{"compound": "Rh_Ni defect 4.0 Å beneath the Ni/Si-terminated (111) surface of NiSi", "system": "axes b < a < c", "method": "BEEF-vdW on rescaled rev-vdW-DF2 geometries", "remark": "the same calculation in rev-vdW-DF2 missed its lab check on pure metals", "ΔE for host + Rh(s) → host with Rh replacing one Ni + Ni(s, ferromagnetic) [eV]": -0.46}
{"compound": "PF3 adsorbed on Ir(111)", "system": "1.03 nm² cell", "method": "harmonic free energies on optB88-vdW//rev-vdW-DF2", "remark": "rough, and ignores reactions", "equilibrium adlayer density at 200 °C in 10 Pa PF3 [per nm²]": 3.9, "equilibrium adlayer density at 300 °C in 10 Pa PF3 [per nm²]": 3.9, "equilibrium adlayer density at 400 °C in 10 Pa PF3 [per nm²]": 3.9}
{"compound": "low-density amorphous InGaZnO4 (4.75 g/cm³)", "system": "In atom (neighbours O at 2.05, 2.09, 2.10 and 2.16 Å; H at 2.25 Å; nearest metal Ga at 3.23 Å; 2.25 Å from the defect) at an O vacancy holding one H (charge 0; as H on metal; the missing O was bonded to 2 In and 1 Ga; nearest metals Ga at 1.6 Å, In at 2.3 Å, In at 3.2 Å, Ga at 3.3 Å and In at 3.6 Å)", "method": "r2SCAN", "remark": "not checked against measurements; a learned potential made the glass; this method's Ga and In couplings were 30 to 70% too small in two measured radicals; the isotropic part lacks core polarization; this form is never the stable one in HSE06", "isotropic part of the ¹¹⁵In hyperfine tensor [MHz]": 318, "smallest-magnitude eigenvalue of the In-115 hyperfine matrix [MHz]": 311, "¹¹⁵In HFCC (intermediate-magnitude principal component) [MHz]": 312, "A_max(¹¹⁵In) (hyperfine principal value of largest magnitude) [MHz]": 332}
{"compound": "clean (111) facet of Cu", "system": "full inhibitor layer of hexanethiol (bound by HexSH → C6H13S* + ½ H2), 1.48 nm² cell, 6.1 molecules per nm²", "method": "r²SCAN+rVV10", "mean S-Cu bond length to the surface [Å]": 2.31, "average Bader partial charge of the largest surface-bound fragment of a molecule [e]": -0.42, "Δμ per cell vs. the uninhibited surface (positive for positive end outward) [e Å]": 1.62}
{"compound": "amorphous Si3N4 with 4.3 F and 4.3 NH per nm²", "system": "band of the bend of NH bonded to two Si (mixed with the antisymmetric Si-N stretch of NH bonded to two Si; the higher in wavenumber of 2 such; 4 modes per cell), 1.2 nm² cell", "method": "r²SCAN+rVV10", "remark": "such values missed their lab check in r2SCAN+rVV10; one small patch, and a learned potential made the glass", "intensity-weighted band centre (harmonic) [1/cm]": 1113}
{"compound": "otherwise H-saturated Si(110) surface", "system": "band of the antisymmetric deformation of GeH3 bonded to Si (2 modes per cell) at the reacting site before the step GeH3* → GeH* + H2(g) (at two bonded surface atoms (Si-GeH3 and Si-H)), 1.3 nm² cell", "method": "PBEsol", "remark": "not checked against measurements", "IR intensity per cell from the dynamic dipole normal to the surface [km/mol]": 1.6}
{"compound": "the aqueous reaction H2O + Y(OH)2(OY(OH)2(H2O))(H2O) → Y(OH)3(H2O) + Y(OH)3(H2O)", "system": "undissociated molecules at 1 mol/L in pure water, no explicit solvent", "method": "ωB97M-V/SMD//B3LYP-D4", "remark": "checked against only a few measurements", "Gibbs free energy change for the reaction at 25 °C [kJ/mol]": 42.3, "Eel(products) − Eel(reactants) [kJ/mol]": 69.0}
{"compound": "O vacancy with added S near the amorphous Al2O3/amorphous InGaZnO4 interface", "system": "5.1 Å into the amorphous Al2O3 from interface 1", "method": "HISS", "remark": "one site in one model; a metastable level in HSE06; includes a wider rearrangement of the stack; the same calculation in HSE06 missed its lab check", "thermodynamic charge-state transition energy (+4/+3) measured from the valence band top of amorphous InGaZnO4 [eV]": 3.27}
{"compound": "bond cleavage in gaseous HfHCl⁻ yielding HfH⁻ and a neutral Cl atom", "method": "ωB97M-V//ωB97X-D3(BJ)", "remark": "not checked against measurements", "E_diss at 0 K [eV]": 5.92}
{"compound": "Pca2_1 ZrO2(001) ferroelectric capacitor with RuAl(110) top and bottom electrodes in short circuit", "system": "8 cation planes thick, CsCl-type RuAl strained to fit the film, abrupt single-domain model, polarization counted from cubic fluorite", "method": "spin-polarized r²SCAN+rVV10 on geometries relaxed without spin", "remark": "the same calculation in r2SCAN+rVV10 missed its lab check; includes any change in the interface's bonding", "Φn(P away from electrode) − Φn(P toward electrode) [eV]": -0.19}
{"compound": "H in place of O in the a-HfO2 stack between TaN(001) electrodes", "system": "1.7 Å from the electrode's outer plane at interface 1, at a site bonded to 3 Hf + 1 Ta, 8.0×10¹³ per cm²", "method": "r2SCAN", "remark": "one site in one model", "defect-to-electrode electron transfer (Bader charge analysis)": 0.49, "nearest-neighbor distance of the H atom, to Ta [Å]": 1.98, "Q_Bader(H) [e]": -0.65}
{"compound": "IrAl", "space_group": "#221", "system": "free-standing (110) nanofilm (thickness 0.21 nm), 1 atomic layer, 300 K, current along [1-10]", "method": "RPBE on rescaled r²SCAN geometries", "remark": "not checked against measurements", "ballistic conductance per unit width at E − EF = -0.2 eV [G₀/nm]": 4.16, "ballistic conductance per unit width at E − EF = -0.1 eV [G₀/nm]": 4.05, "ballistic conductance per unit width at E − EF = +0.1 eV [G₀/nm]": 3.94, "ballistic conductance per unit width at E − EF = +0.2 eV [G₀/nm]": 3.97}